According to PBE+D3(BJ), a neutral Cu interstitial in NbWSe4 [P-6m2] (under -2.4% of biaxial strain in the (0001) plane, 24-atom cell, from the pure elements) has an energy of formation of 0.57 eV.
According to optB86b-vdW, neutral Ga on the In site in rhombohedral GaInS3 [R3c] (40 atoms per supercell, pure elements as reference) (remark: doubtful: it includes the strain energy of another functional's geometry) has an energy of formation of 0.06 eV.
According to r2SCAN, the neutral Xe interstitial in cubic silver arsenate [P-43n] (32 atoms per supercell, pure elements as reference) has an energy of formation of 4.07 eV.
According to PBEsol, a neutral Si-site vacancy (next to 1 Ge and 3 Sn) in trigonal Sn3Si8Ge [P31m] (36 atoms per supercell, pure elements as reference) has an energy of formation of 0.84 eV.